Computed values

r²SCAN on r²SCAN+rVV10 geometries gives a vacuum-separated ZrO2 (001) slab containing 6 cation planes and constructed from the tetragonal structure (space group P42/nmc) (orientation given for a 3.6 × 3.6 × 5.2 Å bulk cell, each surface carrying 1 adsorbed HCl per 26 Å²) (remark: not checked against measurements; the film left that phase as it relaxed, and what it became depends on the search) a surface excess energy per unit area relative to the parent crystal and gaseous HCl at 0 K, averaged over both sides of 0.361 J/m2, an E_form from bulk monoclinic P21/c and free molecular HCl at 0 K of 176.8 meV per cation and a total-energy change on adsorption per HCl added to the pristine slab (negative if stabilizing) of -1.651 eV. HSE06 on r²SCAN+rVV10 geometries gives a free-standing (001) film of 2 cation layers cut from non-polar orthorhombic (Pbcn) HfO2 (indexed on a 4.9 × 5.7 × 5.2 Å cell, bare) (remark: not checked against measurements; the film left that phase as it relaxed, and what it became depends on the search) a surface excess energy per unit area relative to the parent crystal, averaged over both sides of 1.327 J/m2, a total energy relative to the bulk m-phase (P21/c) of 1223.8 meV per cation and an absolute vacuum-level difference between the two surfaces of 0.00 eV. one-shot HSE06 on r²SCAN+rVV10 orbitals and geometries predicts that an unsupported 8-cation-layer (011) slab cleaved from ferroelectric o-Hf0.5Zr0.5O2 (Pca21) (clean slab, polar axis along c, alternating Hf/Zr layers, in-plane lattice constants optimized, areas and face polarity labels taken from the as-cut slab) (remark: not checked against measurements; the film left that phase as it relaxed, and what it became depends on the search) has a surface excess energy per unit area relative to the parent crystal, averaged over both sides of 0.917 J/m2 and a total energy relative to the bulk m-phase (P21/c) of 334.2 meV per cation. HSE06 on r²SCAN+rVV10 geometries gives a free-standing θ-Al2O3(010) slab (C2/m) with 3 cation layers (indexed with a = 11.8 Å, b = 2.9 Å, c = 5.6 Å, no adsorbates) (remark: not checked against measurements; the film left that phase as it relaxed, and what it became depends on the search) a surface excess energy per unit area relative to the parent crystal, averaged over both sides of 1.176 J/m2, an energy relative to the bulk α (corundum, R-3c) phase of 828.4 meV per cation and an absolute vacuum-level difference between the two surfaces of 0.00 eV.